Task: estimate the r2SCAN meta-GGA result for vacancy-assisted Sb migration in HfC (Fm3̄m) (substituting for Hf, as a complex with a vacant Hf site) (remark: this method missed its lab check; a lower path may be missing).
Answer: activation energy of diffusion at a fixed vacancy concentration 3.38 eV

Q: What does RPBE on r²SCAN geometries give for Cu migration by the vacancy mechanism in ZrSi2 (Cmcm) (on Si's site, paired with a vacancy of Si, axes c < a < b) (remark: the same calculation in r2SCAN missed its lab check)?
A: The activation energy of diffusion at a fixed vacancy concentration is 1.30 eV.

Q: What does r2SCAN meta-GGA give for vacancy-assisted Cu migration in Ru₂Al₃ (I4/mmm) (substituting for Ru, as a complex with a vacant Ru site) (remark: this method missed its lab check; an upper bound)?
A: The activation energy of diffusion at a fixed vacancy concentration is 3.02 eV.

Q: What does r2SCAN meta-GGA give for Ge migration by the vacancy mechanism in Ta2C (P-3m1) (on Ta's site, paired with a vacancy of Ta) (remark: this method missed its lab check)?
A: The activation energy of diffusion at a fixed vacancy concentration is 2.85 eV.